Calculations on atomic O on Me-amd-precovered (1.9 nm⁻²) Ru(0001) (1.59 nm² cell, Me-amd: N,N'-dimethylacetamidinate) with rev-vdW-DF2 yield a minimum bond length from adsorbed-species oxygen to surface ruthenium of 1.99 angstrom.
Calculations on adsorbed OH on clean RuO2(110) (molecular adsorbate, areal density 0.85 nm⁻²) with rev-vdW-DF2 yield a min. d(O–Ru), adsorbate O to surface Ru of 1.92 angstrom.